AlSiTe [#166], neutral Al vacancy | r²SCAN+rVV10 | net magnetic moment of the vacancy supercell relative to the pristine supercell 0.00 μB
ZnBeSi2N4 [I-4] | HSE06 | calculated minimum direct energy gap 4.93 eV
HgAu2SnSeS3 [#8] | r²SCAN+rVV10 | calculated density 7.46 g/cc | E_compound − E_competing phases 134 meV/atom | cohesive energy Ec 3.12 eV atom⁻¹
SrTi2Bi2O (0 0 1) surface [#123] | r2SCAN | γ_surf 0.46 J/m2